[r²SCAN] HfPd2Zn3 (P4mm): formation energy = -0.43 eV per atom